{"compound": "p(2×1)-O/Mo(110) (0.5 ML, threefold hollow)", "system": "surface Mo atom (bonded to O and 10 Mo, and to N of the adsorbate; 0.9 Å below the adsorbate-free surface's top heavy atom) beside intact adsorbed HfCp(NMe2)3, adsorbate coverage of 0.89 per nm²", "method": "r²SCAN ΔSCF on r²SCAN+rVV10 geometries", "remark": "its lab check passed, but had no case like this; at best metastable, as a reacted form is lower", "core-level Mo 3d5/2 binding energy (from the Fermi level, calibrated to one measured line) [eV]": 228.14, "core-level Mo 3d5/2 binding-energy shift (relative to the substrate's own line) [eV]": 0.25, "initial-state part of the Mo 3d5/2 shift (relative to the substrate's own line) [eV]": 0.43, "final-state (screening) part of the Mo 3d5/2 shift (relative to the substrate's own line) [eV]": -0.18}